{"formula": "freestanding (110)-oriented rutile TiO2 (P42/mnm) film 4 cation layers thick", "case": "2×1 cell, with 1 NH3 taken up on each face per 38 Å² cell", "xc": "r2SCAN+rVV10", "remark": "not checked against measurements; these methods wrongly put other TiO2 phases below rutile", "excess energy over bulk rutile (space group P42/mnm) and isolated NH3 at 0 K [meV per cation]": 96.5}